Calculated properties

Calculations on CaNdGa3O7 (P21) with a search for surface states (r²SCAN) (remark: may differ on a face or cut of like energy; 4f levels left out) yield a theoretical band gap narrowing due to unoccupied surface states of 0.00 eV, a theoretical energy by which filled surface states extend into the bandgap of 1.57 eV and a theoretical energy range of the band gap covered by surface states of 1.57 eV.

Calculations on AgInMgSe3 (No. 8) with a search for surface states (r²SCAN+rVV10) (remark: may differ on a face or cut of like energy) yield a theoretical band gap narrowing due to unoccupied surface states of 0.00 eV, a theoretical energy by which filled surface states extend into the bandgap of 0.00 eV and a theoretical energy range of the band gap covered by surface states of 0.00 eV.